First-principles data

compound, space group, method, remark, formation energy referenced to the I4/mmm phases of BaIr2As2 and BaCo2As2 [meV per atom]
Ba2Co3IrAs4, C222, r²SCAN, doubtful: the cell and its end members may not have kept one structure, -18.66